First-principles data

We ran HSE06 on a missing O atom near the interface of noncrystalline Al2O3 with the β-Ga2O3(-201) surface (5.0 Å into the amorphous Al2O3 from interface 1, total charge +2, reaction: H in the O vacancy + H on a nearby anion → the vacancy + H2) (remark: one path at one site in one model; not checked against measurements) and found that its forward barrier is 0.33 eV, its reverse barrier is 1.24 eV and its reaction energy (final less initial state) is -0.91 eV.
We ran transition-state theory on PBEsol with r2SCAN+rVV10's prefactor on Ti/Ir(111) (single adatom, 1.5% biaxial tensile strain) (remark: not checked against measurements) and found that its rate per path of hopping in the easiest direction (25 °C) is 96000 s⁻¹, its rate per path of hopping in the easiest direction (100 °C) is 3.2e+06 s⁻¹, its rate per path of hopping in the easiest direction (250 °C) is 1.7e+08 s⁻¹ and its rate per path of hopping in the easiest direction (400 °C) is 1.6e+09 s⁻¹.
When interstitial H next to interstitial H in ZrSiO4 (space group I41/amd) (charge -1, spin 1/2, about C1 symmetry) is calculated with PBEsol on HSE06 geometries (remark: this charge is never the stable one), the net spin on all the H atoms is 0.09 electrons, the net spin on all the O atoms is 0.17 electrons, the net spin on all the Si atoms is 0.03 electrons and the net spin on all the Zr atoms is 0.71 electrons.
When the AbBcA BaCcB → AbBcA CbAaC slide of an α-In2Se3-type Ga2Te3 bilayer, upper layer fourfold side up, lower fourfold side down (sites lettered from the bottom, anions in capitals) is calculated with LDA (remark: not checked against measurements; rough, as the gap is nearly or fully closed; a layer's own planes slip at some shifts, so it may keep its form only by symmetry), the change in the electrostatic potential step (vacuum above minus below) is -18.3 mV and the switchable 2D polarization (half the magnitude of the change in the vertical dipole per area) is 0.081 pC/m.
We ran HSE06-D3(BJ)//r2SCAN+rVV10 on the reaction Y-O-H* + AlMe3 → Y-O-AlMe2* + CH4 (next cycle's ligand exchange; following O-H* + YCp3 → O-Y(C5H5)2* + CpH and then O-Y(C5H5)2* + H2O → O-Y(C5H5)(OH)* + CpH and then O-Y(C5H5)(OH)* + H2O → O-Y(OH)2* + CpH; the grafted Y is bonded to three O and one OH of the surface) on hydroxylated α-cristobalite SiO2(101) (single silanols, 4.9 OH/nm²) (1.63 nm² cell) (remark: not checked against measurements; a surface group had already gained or lost an atom, unlike in the equation; the starting fragment isn't quite the equation's) and found that its adsorption energy before reaction (negative if bound) is -2.03 eV, its reaction energy (from the separated reactants to the separated products) is -2.44 eV, its reaction energy (from the separated reactants to the adsorbed products, before desorption) is -2.54 eV and its desorption energy of the gaseous product is 0.10 eV.
When P on O's site in wurtzite ZnO (space group P63mc) (net spin 0 μB at charge +5 and 1 μB at charge +4, in a metastable form at charge +5) is calculated with DD-r2SCAN + one-dimensional multiphonon theory with HSE06 coupling (remark: it has rearranged away from the named sites; the same atoms are lower as another defect; one charge is never the lowest (negative U); an unsure charge correction; from an extrapolated curve; near or past the s-wave limit, so it only shows fast capture; such values missed their lab check badly, and real capture can be far faster), the direct multiphonon capture cross-section at 300 K (electron capture at charge +5) is 4.9e-12 cm².
When gaseous MoCl5(thf)⁺ (singlet, cation of: pentachloro(tetrahydrofuran)molybdenum) is calculated with ωB97M-V//ωB97X-D3(BJ), the electronic energy of the triplet relative to the singlet is 0.49 eV.
When a Ga atom (bonded to 4 O; 2.29 Å from the defect) at interstitial H (charge -1; as a hydroxyl; nearest metals Ga at 2.3 Å, Zn at 2.5 Å, Ga at 2.5 Å, Ga at 2.8 Å and Zn at 3.0 Å) in a-In–Ga–Zn–O with cation ratio In:Ga:Zn = 1:1:2 is calculated with LAK on r2SCAN geometries (remark: such values missed their lab check; a learned potential made the glass; metals trap two of the electrons, and in HSE06 such forms are almost never as stable as charge +1; includes a lasting rearrangement of the glass), the quadrupole coupling C_Q of ⁷¹Ga is 11.9 MHz.
We ran r2SCAN+rVV10 on the reaction SiH2(NEt2)2 → SiH2(NEt2)* + NEt2* (dissociative adsorption) on bare β-Si3N4(0001) (1.50 nm² cell) (remark: not checked against measurements) and found that its reaction energy (from the separated reactants to the product, at the best site found) is -4.77 eV.
When a Se atom occupying an O lattice site in monoclinic hafnium dioxide (charge +1, spin 1/2, on the O site with 3 Hf at a mean 2.08 Å, about C1 symmetry) is calculated with PBEsol on HSE06 geometries (remark: this charge is never the stable one), the net spin on all the Hf atoms is 0.06 electrons, the net spin on all the O atoms is 0.46 electrons and the net spin on all the Se atoms is 0.48 electrons.
We ran HSE06 on r2SCAN geometries on an O atom (bonded to 2 Ga and 1 Zn; to 2 Ga and 2 Zn without the defect; 3.20 Å from the defect) at an O vacancy with one H 3.9 Å away (charge -1; as H on metal; the missing O was bonded to 1 Ga and 3 Zn; the metals nearest to the vacant site are Ga at 1.6 Å, Zn at 1.6 Å, Ga at 2.0 Å, Ga at 3.2 Å and Ga at 3.3 Å) in a-In–Ga–Zn–O with cation ratio In:Ga:Zn = 1:3:2 (remark: such values missed their lab check; a learned potential made the glass; it may ionize in a larger cell; metals trap two of the electrons, and in HSE06 such forms are almost never as stable as charge +1) and found that its quadrupole coupling C_Q of ¹⁷O is -3.86 MHz.
When the band of the wag of H bonded to Mo and Si (one mode per cell) at the reacting site after the step SiH3* → SiH2* + H* (earlier: SiH4 dissociates at its bond to H) on bare molybdenum (110) substrate (1.1 nm² cell) is calculated with PBEsol (remark: such values missed their lab check in r2SCAN+rVV10; the product may have lower forms), the harmonic wavenumber is 261 cm-1.
We ran RPBE on a single Pd atom adsorbed at a close-packed step of Nb(110) (remark: the same calculation in r2SCAN+rVV10 missed its lab check on metal adatoms; the slab's magnetism may be an artefact) and found that its adsorption energy at the step's foot, from the free atom (negative if bound) is -4.329 eV.
When the reaction SiH2(g) + H* → SiH3* (insertion in a surface bond) at a surface N atom on H-precovered InN(000-1) (H on three top atoms in four, 1.30 nm² cell) is calculated with transition-state theory on r2SCAN+rVV10 (remark: not checked against measurements; a higher saddle may lie on the way; a lower path may exist), the log10 of the rate constant of crossing the barrier in s⁻¹ (from the adsorbed state, 400 °C) is -12.1, the log10 of the rate constant of crossing the barrier in s⁻¹ (from the adsorbed state, 550 °C) is -7.4 and the log10 of the rate constant of crossing the barrier in s⁻¹ (from the adsorbed state, 700 °C) is -4.1.
We ran rev-vdW-DF2 on AlH3 adsorbed on Al-terminated D023-ZrAl3(110) and found that its shortest bond from adsorbate Al to surface Al is 2.65 Å, its shortest bond from adsorbate Al to surface Zr is 2.92 Å, its shortest bond from adsorbate H to surface Al is 1.74 Å and its longest Al-H bond length within the adsorbate is 1.80 Å.
When a substrate-free ZrO2 film with a thickness of 6 cation layers, cut parallel to the (001) plane of the polar Pca21 crystal (polar axis c, 1×2 cell, with 2 × (OH⁻ added on the positive face and H⁺ added on the negative face), doped with 1 Ca for Zr and 1 O vacancy per 53 Å² cell, dopants in the middle layers) is calculated with r2SCAN+rVV10 (remark: not checked against measurements), the mean change on doping in the bond vectors of cation layer 1 (counted from the polarization's positive face) is 0.02 Å, the mean change on doping in the bond vectors of cation layer 2 (counted from the polarization's positive face) is 0.04 Å, the mean change on doping in the bond vectors of cation layer 3 (counted from the polarization's positive face) is 0.17 Å, the mean change on doping in the bond vectors of cation layer 4 (counted from the polarization's positive face) is 0.34 Å, the mean change on doping in the bond vectors of cation layer 5 (counted from the polarization's positive face) is 0.49 Å and the mean change on doping in the bond vectors of cation layer 6 (counted from the polarization's positive face) is 0.47 Å.
We ran r2SCAN+rVV10 on a loss peak (mostly the O-H stretch of OH bonded to Ga and In; the lower in wavenumber of 2 such) in the infrared difference spectrum (after less before, reacting groups only, field normal to the surface, 20 cm-1 line width) of the step O-H* + AlMe3 → O-AlMe2* + CH4 on amorphous InGaZnO4 surface with 6.9 OH groups per nm² (1.2 nm² cell) (remark: not checked against measurements; one small patch, and a learned potential made the glass; the product may have lower forms) and found that its infrared intensity lost (per cell, as that of one line of the same height) is 11 km/mol.
We ran HSE06 ΔSCF on r2SCAN geometries on an O atom (neighbours Ga at 1.88 Å (which has 4 O), Ga at 2.01 Å (5 O), In at 2.13 Å (5 O), In at 2.45 Å (5 O); 3.39 Å from the defect) at an O vacancy (charge 0; the missing O was bonded to 1 In, 1 Ga and 2 Zn; nearest metals In at 1.7 Å, Zn at 1.9 Å, Zn at 2.2 Å, Ga at 2.6 Å and In at 3.6 Å) in a-In–Ga–Zn–O with cation ratio In:Ga:Zn = 3:2:1 (remark: not checked against measurements; a learned potential made the glass; includes a lasting rearrangement of the glass) and found that its core-level O 1s binding-energy shift (relative to its element's mean in the defect-free film) is 0.85 eV.
When the reaction RuOF4* → RuF4* + O* on Ru(0001) precovered with 11.8 H per nm² (1.02 nm² cell) is calculated with harmonic transition-state theory on optB88-vdW//rev-vdW-DF2 (remark: the same calculation in rev-vdW-DF2 missed its lab check on clean surfaces' barriers; may be too fast, as any rise to the separated fragments isn't counted), the log10 of the forward rate constant in s⁻¹ (200 °C) is 9.8, the log10 of the forward rate constant in s⁻¹ (300 °C) is 10.4, the log10 of the forward rate constant in s⁻¹ (400 °C) is 10.9 and the log10 of the reaction probability per collision from the gas (300 °C, if the layer doesn't block it) is 0.0.
We ran r2SCAN+rVV10 on perovskite SrTiO3 with 2 Er for Ti and 1 O vacancy in 8 formula units (lowest arrangement found, stress-free, space group P1, pseudocubic axes a ≤ b ≤ c) (remark: not checked against measurements; omits the quantum motion that keeps real SrTiO3 non-polar; includes local shifts around the defects) and found that its mean polar displacement of Ti along a is 0.017 Å, its mean polar displacement of Ti along b is 0.076 Å and its mean polar displacement of Ti along c is 0.070 Å.
We ran TASK on Ca on Ga's site with added H near the interface of Al2O3 on GaN(0001) (3.3 Å into the GaN from interface 1, the Ga face, (0001), of GaN against Al2O3) (remark: one site in one model; one charge is only metastable; its depth differs with its charge; the same calculation in HSE06 missed its lab check) and found that its transition level above valence band of GaN (+1/0) is -0.36 eV.
We ran r2SCAN+rVV10 on hydroxylated α-Al2O3(1-102), with 4.1 terminal OH and 4.1 bridging OH per nm², after adsorbing 0.8 HCl per nm² (1.22 nm² cell) (remark: the starting surface has a lower form) and found that its highest occupied level of the slab's upper half (relative to vacuum) is -6.67 eV and its lowest unoccupied level of the slab's upper half (relative to vacuum) is -1.34 eV.
We ran harmonic transition-state theory on r2SCAN+rVV10//rev-vdW-DF2 on the reaction CH3C(CH2)CH3* → CH3C(CH2)CH2* + H* on Al/Cu-terminated η2-CuAl(001) (axes b < c < a) (remark: the same calculation in rev-vdW-DF2 missed its lab check on barriers) and found that its log10 of the forward rate constant in s⁻¹ (200 °C) is 1.7, its log10 of the forward rate constant in s⁻¹ (300 °C) is 3.9, its log10 of the forward rate constant in s⁻¹ (400 °C) is 5.4, its log10 of the backward rate constant in s⁻¹ (300 °C, per site at unit coverages) is 1.5 and its log10 of the reaction probability per collision from the gas (300 °C) is -4.4.
We ran r2SCAN on a Zn atom (bonded to 4 O; to 5 O without the defect; 3.54 Å from the defect) at an O vacancy holding one H (charge +1; as H on metal; the missing O was bonded to 1 In and 3 Zn; nearest metals Zn at 1.9 Å, Zn at 2.0 Å, In at 2.3 Å, Zn at 2.6 Å and Zn at 3.4 Å) in amorphous In-Zn oxide (In:Zn = 1:2) (remark: such values missed their lab check; a learned potential made the glass) and found that its quadrupole coupling C_Q of ⁶⁷Zn is -23.5 MHz and its field-gradient asymmetry η is 0.61.
We ran DD-PBE0 on HSE06 geometries on Mg on Ga's site next to a vacancy of P in zinc-blende GaP (space group F-43m) (charge +1, spin 1/2, about C3v symmetry, nucleus: P with 4 Ga at 2.36 Å, 5.77 Å from the atom with the most spin, mean of 6 alike) (remark: this charge is never the stable one; the isotropic part lacks core polarization) and found that its isotropic ³¹P hyperfine coupling a is 13.7 MHz and its axial ³¹P hyperfine coupling b (A∥ = a + 2b) is 1.34 MHz.
When an O atom (neighbours Ga at 1.83 Å (which has 4 O), In at 2.11 Å (5 O), In at 2.13 Å (4 O); 2.59 Å from the defect) at an O vacancy holding one H (charge +1; as H on metal; the missing O was bonded to 3 In; nearest metals In at 2.0 Å, In at 2.1 Å, In at 2.4 Å, Ga at 3.1 Å and Zn at 3.3 Å) in a-In–Ga–Zn–O with cation ratio In:Ga:Zn = 2:3:1 is calculated with LAK ΔSCF on r2SCAN geometries (remark: not checked against measurements; a learned potential made the glass; without the cell's charged background, about 0.2 eV higher per unit of positive charge), the core-level O 1s binding-energy shift (relative to its element's mean in the defect-free film) is -0.01 eV.
When the 8-formula-unit perovskite BaTiO3 cell containing 1 Al and 1 Nb in place of Ti atoms (lowest arrangement found, stress-free, space group Cm, pseudocubic axes a ≤ b ≤ c) is calculated with PBEsol (remark: not checked against measurements; includes local shifts around the defects), the mean polar displacement of Ti along a is 0.061 Å, the mean polar displacement of Ti along b is 0.061 Å and the mean polar displacement of Ti along c is 0.097 Å.
We ran r2SCAN+rVV10 on the reaction Si-O + HBr → Si-Br + H-O of one molecule with one Si-O bond in Si4O5N2 with an amorphous structure (at one 1.64 Å bond picked as typical, with the attacked Si bonded to 3 O and 1 N, and the leaving O to 2 Si at an angle of 117° to the bond, in the product) (remark: a learned potential made the glass) and found that its distance from the attacked Si to the leaving O is 2.96 Å, its distance from the attacked Si to the molecule's Br is 2.22 Å, its distance from the molecule's Br to the transferred H is 2.18 Å and its distance from the leaving O to the transferred H is 0.97 Å.
When the reaction SnCl3* → SnCl2* + Cl* (decomposition of an adsorbed fragment; the group's Cl moves to a surface Si atom that is three or more bonds from its site, and its Sn atom bonds to a surface Si atom that is three or more bonds from its site) at neighbouring atoms of two dimers in one row (Si-SnCl3 and Si-Cl) on Si(001)-2×1, otherwise clean (2.36 nm² cell) is calculated with HSE06-D3(BJ)//r2SCAN+rVV10 (remark: its k-points omit Γ, so the gap may be too wide; the surface rearranged as it relaxed), the computed gap of the thin slab with its surface states (before the step) is 0.89 eV, the highest occupied level of the slab (before the step, relative to vacuum) is -5.27 eV and the lowest unoccupied level of the slab (before the step, relative to vacuum) is -4.37 eV.
We ran r2SCAN+rVV10//rev-vdW-DF2 on the surface reaction WOF4_ad → WOF3_ad + F_ad on Si-terminated WSi2(112) (tetragonal phase) in the presence of 7.2 coadsorbed H per nm² (1.24 nm² cell) (remark: the same calculation in rev-vdW-DF2 missed its lab check on clean surfaces' barriers; the barrier may be too high, as the path starts above the reactants' lowest state; the layer rearranges into a higher form than its reference, and a lower one may exist; any barrier to entering the layer is left out) and found that its energy of the transition state relative to the gas-phase reactant is 0.17 eV.
When substitutional Si on an Al site near the amorphous Al2O3/amorphous SiO2 interface (1.7 Å into the amorphous Al2O3 from interface 2, at a site bonded to 4 O) is calculated with HISS (remark: one site in one model; shallow levels aren't counted; includes a wider rearrangement of the stack), the stable charge with the Fermi level at the VBM of amorphous Al2O3 is 1 e and the stable charge with the Fermi level at the CBM of amorphous Al2O3 is -1 e.
We ran transition-state theory on r2SCAN+rVV10 on the reaction O-H* + InMe3 → O-InMe2* + CH4 (first ligand exchange) on Si0.5Ge0.5(100), with OH on each dimer's Si and H on its Ge, on alternate sides of the row (1.22 nm² cell) (remark: this method missed its lab check on barriers; one random arrangement of the alloy) and found that its log10 of the rate of crossing the barrier in s⁻¹ (from the gas at 1 Torr, per free site, 100 °C) is 3.8, its log10 of the rate of crossing the barrier in s⁻¹ (from the gas at 1 Torr, per free site, 200 °C) is 2.8, its log10 of the rate of crossing the barrier in s⁻¹ (from the gas at 1 Torr, per free site, 300 °C) is 2.2, its log10 of the rate of crossing the barrier in s⁻¹ (from the gas at 1 Torr, per free site, 400 °C) is 1.8, its log10 of the rate constant of crossing the barrier in s⁻¹ (from the adsorbed state, 100 °C) is 4.3 and its log10 of the rate constant of crossing the barrier in s⁻¹ (from the adsorbed state, 200 °C) is 6.1.